DFT results

1. HgZn$_2$SeTe$_2$ in P3m1, (11$\bar{2}$0) facet, 4.3 Å film: PBEsol mean nearest-neighbour distance 2.511 Å, film thickness t from the outermost nuclear positions 3.107 Å, separation of the closest pair of atoms 2.368 Å
2. ordered Mg$_{1.5}$Zn$_{0.5}$In in P$\bar{6}$2m, (010) facet, 9.9 Å film: PBE mean nearest-neighbour distance 2.980 Å, film thickness t from the outermost nuclear positions 8.165 Å, separation of the closest pair of atoms 2.912 Å
3. ordered Si$_{0.25}$Ge$_{0.75}$O$_2$ in P3: PBE (remark: doubtful) mean nearest-neighbour distance 1.710 Å, length of lattice vector c 9.179 Å, average bond length from Ge to its 4 closest atoms 1.767 Å
4. silver copper sulfide (AgCuS) in Cmcm, (010) facet, 13.4 Å film: r2SCAN mean nearest-neighbour distance 2.280 Å, film thickness t from the outermost nuclear positions 12.79 Å, separation of the closest pair of atoms 2.113 Å
5. hexagonal tantalum disilicide, (0001) facet, 4.4 Å film: LDA mean nearest-neighbour distance 2.539 Å, film thickness t from the outermost nuclear positions 2.385 Å, separation of the closest pair of atoms 2.539 Å
6. ordered PbS$_{0.8}$Se$_{0.2}$ in R$\bar{3}$m, (11$\bar{2}$0) facet, 4.3 Å film: PBE mean nearest-neighbour distance 2.740 Å, film thickness t from the outermost nuclear positions 2.041 Å, separation of the closest pair of atoms 2.724 Å
7. mercuric selenide (HgSe), (110) thin film, about 9 Å thick, with Te for the outermost Se: PBEsol mean nearest-neighbour distance 2.634 Å, vertical height h between the lowest and highest atoms 7.432 Å, distance from a substituent to the closest unsubstituted atom of the slab 2.746 Å
8. LiPdGa$_2$ intermetallic in Fm$\bar{3}$m, (110) facet, 6.6 Å film: PBE mean nearest-neighbour distance 2.652 Å, film thickness t from the outermost nuclear positions 5.198 Å, separation of the closest pair of atoms 2.604 Å
9. ordered TiSi$_{0.5}$Ge$_{1.5}$ in C2, (100) facet, 6.5 Å film: PBE mean nearest-neighbour distance 2.587 Å, film thickness t from the outermost nuclear positions 4.678 Å, separation of the closest pair of atoms 2.529 Å
10. Al$_3$As$_2$Sb in I$\bar{4}$m2, (100) facet, 4.2 Å film: PBE mean nearest-neighbour distance 2.461 Å, film thickness t from the outermost nuclear positions 3.244 Å, separation of the closest pair of atoms 2.411 Å
11. Mo3Sn in P63/mmc, (0001) surface, 7.0 Å film: PBEsol mean nearest-neighbour distance 2.643 Å, film thickness t from the outermost nuclear positions 5.204 Å, separation of the closest pair of atoms 2.486 Å
12. 3R-MoSSe in R3m, sheet, 3 layers: PBE+D3(BJ) mean nearest-neighbour distance 2.446 Å, vertical height h between the lowest and highest atoms 15.67 Å, mean interlayer spacing ⟨d⟩ 6.212 Å